monoclinic Fe-Pd-Mn compound FePd4Mn4 (space group C2/m) by PET-OMat-S (machine-learned potential) (remark: not the ground state; without LO-TO splitting) → maximum zone-center phonon frequency (no LO-TO splitting) 241 cm-1
Pd3Pt3Si8 (space group P2/m) by PET-OMat-S (machine-learned potential) (remark: without LO-TO splitting) → maximum zone-center phonon frequency (no LO-TO splitting) 367 cm-1